DFT results

[DFT (PBEsol)] Ba2CaF6 in P-3m1: elastic constant C33 = 107.2 GPa, elastic constant C44 = 31.03 GPa
[DFT-LDA] Zn6Se2STe3 in P31m: hole mass (harmonic mean over directions) = 0.210 m_e
[DFT (PBEsol)] orthorhombic Cs2PbO3 in Cmcm, No. 63: formation energy = -1.3 eV/atom
[DFT (PBE)] rhombohedral PtNiS2 in R3m, No. 160: density of states within about 0.2 eV of the Fermi level = 0.594 states/eV per atom, mean Fermi velocity = 4.717 10⁵ m/s